Calculated properties

When TiCu2Al5 (I4/mmm) is calculated with GGA-PBEsol, the bulk modulus is 121 GPa.

When L10 FePd (spins up-up-down) is calculated with r²SCAN, the magnetic moment is 0.58 μB per atom. As measured, FePd (disordered fcc, Fm-3m) has a saturation moment per atom of 1.5 μB (298 K, atomically disordered).